At the DFT-PBE level, the (11-20) surface of IGZO (InGaZnO<sub>4</sub>) in R3m (6.7 Å film) shows an ionisation energy of 6.34 eV. At the DFT (LDA) level, a two-dimensional crystal of 1T-hafnium disulfide (5 layers) shows an ionisation energy of 6.43 eV. According to DFT-r2SCAN, w-indium nitride (10-10) (12.3 Å film) has an ionisation energy of 5.21 eV. At the HSE06+D3(BJ) level, Mg4 Se3 Te1 (010) in Cm (10.8 Å film) shows an ionisation energy of 6.62 eV. At the HSE06@PBE level, the (001) surface of MgTa2O6 in P42/mnm (18.4 Å film) shows an ionisation energy of 8.78 eV. According to PBEsol+D3(BJ), a Se-for-Cl substitution (Se_Cl) in a sheet of AlCl3 (biaxial strain ε∥ = +1%, Se doping level 16.7%) (remark: doubtful) has an ionisation energy of 6.84 eV. According to vdW-DF-C09, the (001) surface of GeSiO4 in P2/c (9.3 Å film) has an ionisation energy of 7.40 eV. At the r2SCAN+rVV10 level, zinc blende boron nitride (110) (11.5 Å film) shows an ionisation energy of 6.93 eV. At the DFT-PBE level, Cd2 Hg3 Se1 Te4 (100) in Imm2 (6.8 Å film) shows an ionisation energy of 5.14 eV. At the RPBE level, a thin film exposing the (110) face of Al1 N2 Sc1 (about 8 Å thick ({100} on the underlying cubic axes), with Y for the outermost Sc) shows an ionisation energy of 1.69 eV. According to SCAN, the (001) surface of magnesium acetylide (MgC<sub>2</sub>) in I4/mmm (14.1 Å film) has an ionisation energy of 7.07 eV. According to HSE06@PBE, Ba2 Hf1 O4 (001) in I4/mmm (6.8 Å film) has an ionisation energy of 4.83 eV. According to DFT-PBE, Cu1 Lu1 S2 (11-20) in P3m1 (5.7 Å film) has an ionisation energy of 4.49 eV. According to HSE06@PBE, the (100) surface of lanthanum aluminate (LaAlO<sub>3</sub>) in I4/mcm (10.8 Å film) has an ionisation energy of 7.33 eV. According to DFT-PBEsol, the (010) surface of zirconia (ZrO<sub>2</sub>) in Pnma (6.0 Å film) has an ionisation energy of 7.41 eV. At the rev-vdW-DF2 level, a two-dimensional crystal of S2 Sn1 Zn1 in R3m (4 layers) (remark: doubtful) shows an ionisation energy of 5.50 eV. At the DFT-PBE level, the (001) surface of reidite (zirconium silicate) in I4<sub>1</sub>/a (5.2 Å film) shows an ionisation energy of 7.37 eV. According to HSE06@PBE, the (11-20) surface of magnesium zirconate (MgZrO<sub>3</sub>) in R3c (5.3 Å film) has an ionisation energy of 7.52 eV. According to DFT-r2SCAN, cristobalite-type boron arsenate (100) in I-4 (6.9 Å film) has an ionisation energy of 7.42 eV. When SnO2 (P42/mnm) is measured, the ionisation energy is 7.9 eV. According to DFT (LDA), rutile tin dioxide (100) in P4<sub>2</sub>/mnm (9.5 Å film) has an ionisation energy of 8.37 eV. At the DFT-PBEsol level, Al3 As1 In1 Sb3 (11-20) in R3m (8.7 Å film) shows an ionisation energy of 4.69 eV. Measurements on MoTe2 (P63/mmc) find an ionisation energy of 4.9 eV ((0001) face, photoemission). At the rSCAN level, a two-dimensional crystal of 3R-molybdenum ditelluride (3 layers) (remark: doubtful) shows an ionisation energy of 5.05 eV. According to DFT-r2SCAN, the (0001) surface of geikielite (MgTiO3) in R-3 (4.7 Å film) has an ionisation energy of 4.25 eV. According to DFT (LDA), the (11-20) surface of yttrium cobaltite (YCoO<sub>3</sub>) in R-3c (5.3 Å film) has an ionisation energy of 5.21 eV. According to DFT-PBEsol, vacancy-ordered double perovskite rubidium hexabromostannate (111) (12.3 Å film) has an ionisation energy of 6.31 eV. At the DFT-PBEsol level, the (010) surface of AlInGa4As6 in Cm (12.2 Å film) shows an ionisation energy of 5.04 eV. At the DFT-PBE level, the (010) surface of InGa4As3Sb2 in Imm2 (8.5 Å film) shows an ionisation energy of 4.50 eV. At the HSE03 level, the (010) surface of ZnSnPAs in Cc (4.1 Å film) shows an ionisation energy of 5.55 eV. According to DFT-PBE, Ge2 Si1 Sn1 (11-20) in R3m (8.4 Å film, hydrogen-capped) has an ionisation energy of 4.58 eV. According to DFT-PBEsol, monoclinic lithium zirconate (010) (9.1 Å film) has an ionisation energy of 5.42 eV. At the DFT-PBEsol level, Al2 As1 P1 (11-20) in R3m (7.9 Å film) shows an ionisation energy of 5.57 eV. At the DFT-PBEsol level, a sheet of WMoTeS3 (remark: doubtful) shows an ionisation energy of 4.81 eV.